PET-OMat-S (machine-learned potential) run on orthorhombic Mo7WCr (space group Fmm2, no. 42) finished: polycrystalline transverse sound velocity = 3.209 km s⁻¹, elastic Debye temperature θD = 429.2 K
PET-OMat-S (machine-learned potential) run on orthorhombic CdHg3S2SeTe (space group Amm2, no. 38) finished: polycrystalline transverse sound velocity = 1.407 km s⁻¹, elastic Debye temperature θD = 151.4 K
PET-OMat-S (machine-learned potential) run on tetragonal Ca4CdHg3Ge4 (space group I-42m, no. 121) finished: polycrystalline transverse sound velocity = 1.865 km s⁻¹, elastic Debye temperature θD = 213.0 K
PET-OMat-S (machine-learned potential) run on cubic Mn8V3FeAl4 (space group Pm-3m, no. 221) finished: polycrystalline transverse sound velocity = 3.886 km s⁻¹, elastic Debye temperature θD = 555.8 K
PBEsol run on monoclinic La2Ru2Ga (space group C2/c, no. 15) finished: polycrystalline transverse sound velocity = 1.661 km s⁻¹, elastic Debye temperature θD = 202.2 K
SevenNet-l3i5 (machine-learned potential) run on trigonal LiNi2Cu9 (space group P-3m1, no. 164) finished: polycrystalline transverse sound velocity = 2.397 km s⁻¹, elastic Debye temperature θD = 354.1 K
r²SCAN run on Zn6Sb3AsO12 (space group Pc) finished: polycrystalline transverse sound velocity = 1.900 km s⁻¹, elastic Debye temperature θD = 248.7 K
PET-MAD-S 1.6 (machine-learned potential) run on orthorhombic Ti4Pt2Si3Ge (space group Amm2, no. 38) finished: polycrystalline transverse sound velocity = 3.273 km s⁻¹, elastic Debye temperature θD = 438.8 K
PET-OMAD-S+D3(BJ) (machine-learned potential) run on triclinic ordered Ir2Te1.25S1.75 (space group P1, no. 1) finished: polycrystalline transverse sound velocity = 2.366 km s⁻¹, elastic Debye temperature θD = 301.4 K
PBEsol run on tetragonal K4LiAg3Se4 (space group I-42m, no. 121) finished: polycrystalline transverse sound velocity = 1.846 km s⁻¹, elastic Debye temperature θD = 209.9 K
rigid-ion Morse (force field) run on monoclinic Mg2Sn2GeO8 (space group C2, no. 5) finished: polycrystalline transverse sound velocity = 2.621 km s⁻¹, elastic Debye temperature θD = 386.1 K
PBEsol run on Al2BP2As (space group I-4m2) finished: polycrystalline transverse sound velocity = 4.138 km s⁻¹, elastic Debye temperature θD = 523.0 K
PET-OMat-S (machine-learned potential) run on monoclinic Li2Cu2In8As3PS8 (space group Pm, no. 6) finished: polycrystalline transverse sound velocity = 2.252 km s⁻¹, elastic Debye temperature θD = 257.9 K
PBEsol run on tetragonal FePt4Ni3 (space group I4/mmm, no. 139) finished: polycrystalline transverse sound velocity = 2.599 km s⁻¹, elastic Debye temperature θD = 367.9 K
PET-OMAD-S (machine-learned potential) run on rhombohedral Nb2WB6 (space group R-3m, no. 166) finished: polycrystalline transverse sound velocity = 4.414 km s⁻¹, elastic Debye temperature θD = 701.2 K
SevenNet-0 (machine-learned potential) run on monoclinic InGaNb2O8 (space group P2, no. 3) finished: polycrystalline transverse sound velocity = 3.040 km s⁻¹, elastic Debye temperature θD = 446.4 K